Simulation summary

At the HSE06 level, Ru2P2SeS (space group P-1, #2) (P-1 chemical order, 57% hetero-pairs) shows a mean atomic volume of 15.3 A^3/atom.